First-principles data

crystal, space group, functional, remark, result
cubic gallium niobium oxide GaNbO4, "F-43m, cubic", MACE-MPA-0 (machine-learned potential), -, shear modulus (Hill average) 16.21 GPa; Young's modulus (Hill average) 45.45 GPa; elastic constant C11 90.49 GPa; elastic constant C12 71.00 GPa; elastic constant C44 22.79 GPa; Poisson's ratio (Hill average) 0.402
InAl4P5, R3m, PET-OMAD-S (machine-learned potential), -, shear modulus (Hill average) 39.02 GPa; Young's modulus (Hill average) 100.4 GPa; elastic constant C11 137.9 GPa; elastic constant C12 52.57 GPa; elastic constant C13 43.82 GPa; elastic constant C33 151.0 GPa
trigonal cesium barium manganese bromide Cs2BaMnBr6, "P-3m1, trigonal", DFT (PBEsol), -, shear modulus (Hill average) 5.66 GPa; Young's modulus (Hill average) 14.01 GPa; elastic constant C11 16.30 GPa; elastic constant C12 5.34 GPa; elastic constant C13 3.05 GPa; elastic constant C33 25.72 GPa
Ag2AuCu2, Cm, EAM (force field), doubtful: it relaxed to a cell whose proportions differ from the given one's by over 8%, shear modulus (Hill average) 33.64 GPa; Young's modulus (Hill average) 93.09 GPa; highest zone-centre vibration of the computed cell 182.2 cm⁻¹; energy of mixing from Au3Cu2 and Ag3Cu2 in the C2/m structure 3.856 meV/atom; Poisson's ratio (Hill average) 0.384; longitudinal speed of sound in a polycrystal 3.883 km/s
orthorhombic Mn-Zn-Al compound Mn4ZnAl, "Cmmm, orthorhombic", PET-OMat-S (machine-learned potential), -, shear modulus (Hill average) 110.2 GPa; Young's modulus (Hill average) 276.7 GPa; Poisson's ratio (Hill average) 0.256; longitudinal speed of sound in a polycrystal 6.737 km/s; transverse speed of sound in a polycrystal 3.860 km/s; elastic Debye temperature 562.6 K
orthorhombic SnGe4Si, "Imm2, orthorhombic", DFT (PBEsol), -, shear modulus (Hill average) 40.28 GPa; Young's modulus (Hill average) 99.80 GPa; Poisson's ratio (Hill average) 0.239; Vickers hardness (empirical estimate) 6.083 GPa; longitudinal speed of sound in a polycrystal 4.841 km/s; transverse speed of sound in a polycrystal 2.836 km/s
trigonal Ga5BN6, "P3m1, trigonal", PET-OMAD-S (machine-learned potential), -, shear modulus (Hill average) 64.25 GPa; Young's modulus (Hill average) 173.9 GPa; elastic constant C11 265.1 GPa; elastic constant C12 205.7 GPa; elastic constant C13 99.04 GPa; elastic constant C33 440.4 GPa
cubic Mg-Hf-Ru-Cu compound MgHfRuCu, "F-43m, cubic", PET-MAD-S 1.6 (machine-learned potential), -, shear modulus (Hill average) 44.46 GPa; Young's modulus (Hill average) 119.7 GPa; elastic constant C11 165.1 GPa; elastic constant C12 112.5 GPa; elastic constant C44 63.20 GPa; Poisson's ratio (Hill average) 0.347
tetragonal scandium hafnium niobium oxide Sc2HfNbO, "P4/mmm, tetragonal", CHGNet 0.3.0 (machine-learned potential), -, shear modulus (Hill average) 23.30 GPa; Young's modulus (Hill average) 65.00 GPa; elastic constant C11 139.4 GPa; elastic constant C12 82.99 GPa; elastic constant C13 95.82 GPa; elastic constant C33 106.3 GPa
NbMo3Pd8, C2/m, PET-OMat-S (machine-learned potential), -, shear modulus (Hill average) 82.88 GPa; Young's modulus (Hill average) 218.0 GPa; Poisson's ratio (Hill average) 0.315; longitudinal speed of sound in a polycrystal 5.257 km/s; transverse speed of sound in a polycrystal 2.730 km/s; elastic Debye temperature 366.2 K
rhombohedral SbTlF6, "R-3, rhombohedral", SevenNet-l3i5 (machine-learned potential), -, shear modulus (Hill average) 2.58 GPa; Young's modulus (Hill average) 6.25 GPa; elastic constant C11 6.63 GPa; elastic constant C12 -0.38 GPa; elastic constant C13 3.66 GPa; elastic constant C33 9.94 GPa
monoclinic Y6P3TeS2, "C2/m, monoclinic", PET-OMAD-S (machine-learned potential), -, shear modulus (Hill average) 52.12 GPa; Young's modulus (Hill average) 130.5 GPa; highest zone-centre vibration of the computed cell 357.1 cm⁻¹; energy of mixing from Y2PTe and Y2PS in the R-3m structure 30.98 meV/atom; Poisson's ratio (Hill average) 0.252; longitudinal speed of sound in a polycrystal 5.586 km/s